At the vdW-DF-C09 level, Pt₂HfS₃Se₃ in Cm (remark: doubtful: it includes the strain energy of another functional's geometry) shows an E_f of -0.74 eV/atom.